Simulation summary

## the reaction AlCl* → Al* + Cl* on Ru(0001)
rev-vdW-DF2 results
remark: this method puts whole depositions too far uphill
ΔE$_{rxn}$ (species adsorbed separately): 0.09 eV